Simulation summary

Within HSE06 on r²SCAN geometries, a Ga atom (bonded to 4 O; 4.00 Å from the defect) at an O vacancy (charge 0; the missing O was bonded to 2 Ga and 2 Zn; nearest metals Ga at 1.5 Å, Ga at 1.6 Å, Zn at 2.5 Å, Zn at 3.3 Å and Zn at 3.6 Å) in amorphous InGaZnO4 of low density (5.24 g/cm³) (remark: such values missed their lab check; a learned potential made the glass) is found to have a C_Q(⁷¹Ga) of 22.4 MHz.